Calculated properties

Task: estimate the SevenNet-l3i5 (machine-learned potential) result for the (110) surface of Nb2Rh3Zn in P4/mmm (6.1 Å film).
Answer: surface energy 1.61 J/m2

Task: estimate the PBEsol result for the (110) surface plane of TiRuCoGe in F-43m (4.2 Å film).
Answer: surface energy 1.92 J/m2

Q: What does SevenNet-l3i5 (machine-learned potential) give for the (110) surface of Ti3SiO in Cmcm (6.0 Å film)?
A: The surface energy is 1.68 J/m2.

Q: What does CHGNet 0.3.0 (machine-learned potential) give for the (0001) surface of D019 Co3Pt in P63/mmc (8.2 Å film)?
A: The surface energy is 1.14 J/m2.

Task: estimate the PBEsol result for the (100) surface plane of Cd4FeOSe4 in I-4 (9.1 Å film).
Answer: surface energy 0.58 J/m2

Q: What does PBEsol give for the (010) surface of RbBeCl3 in Cmc21 (20.6 Å film)?
A: The surface energy is 0.10 J/m2.

Task: estimate the MEAM (force field) result for the (100) surface plane of Ti5Pd in Cmmm (4.4 Å film).
Answer: surface energy 2.64 J/m2

Q: What does HSE06 give for the (010) surface of Sc5BiSe4 in Immm (8.3 Å film) (remark: doubtful: it includes the strain energy of another functional's geometry)?
A: The surface energy is 0.36 J/m2.